According to DFT-r2SCAN, TiCrMnIr (space group F4̄3m) has a magnetisation of 0.41 T and a spin polarisation at Fermi level of -88 %. According to r2SCAN+rVV10, TaNSe (space group R3̄m) has a nearest neighbours (Ta–N) of 2.08 Å and a nearest neighbours (Ta–Se) of 2.67 Å. According to DFT-r2SCAN, LaBiO₄ (space group C2/c) has a distance to the next valence band of 0.01 eV. At the DFT-r2SCAN level, Hf₈FeCo₂ (space group C2/m) shows a mean Bader charge (Hf) of 0.80 e, a mean Bader charge (Fe) of -2.06 e and a mean Bader charge (Co) of -2.16 e. According to r2SCAN+U, CsCrAs₂O₇ (space group P2₁/c) has a nearest neighbours (As–O) of 1.64 Å, a nearest neighbours (Cr–O) of 1.95 Å and a nearest neighbours (Cs–O) of 2.96 Å. At the DFT-r2SCAN level, the 193Ir Mössbauer spectrum of Y₂Ir₃Al (space group R3̄m) shows an isomer shift against Ir metal (Ir) of 0.70 mm/s. At the DFT-HSE06 level, Ba₃GeO₅ (space group P4̄3m) shows a calculated band gap of 3.86 eV. According to DFT-r2SCAN, Cr₁₄VS₂₀ (space group C2/m) has a volume of 16.7 Å³ per atom. According to DFT-r2SCAN, Y₄Ir₂Ga (space group R3̄m) has an interband ε2 (3 eV) of 11 and an interband ε2 (5 eV) of 13. According to DFT-r2SCAN, Mo₃As₇ (space group Im3̄m) has a plasma frequency of 1.91 eV, a rms Fermi velocity of 2.25 ×10⁵ m/s and a resistivity times mean free path of 33.4 ×10⁻¹⁶ Ω m². At the DFT-r2SCAN level, Sc₂Ru₃In (space group Cmmm) shows a volume of 16.3 Å³ per atom. According to DFT-r2SCAN, AgCoS₂ (space group R3m) has a distance to the next valence band of 0.00 eV.